DFT results

formula, system, method, mean bond length from Ni to the ligand's amine N [Å], mean bond length from Ni to water [Å], number of hydrogen bonds donated to the outer waters, number of hydrogen bonds accepted from the outer waters
[Ni(N₂H₄)(H₂O)₅]²⁺ complex in water, "octahedral, triplet, ligand bound by 1 amine N; ligand, in any protonation state: hydrazine", B3LYP-D4/C-PCM with 12 explicit outer waters, 2.113, 2.116, 10, 5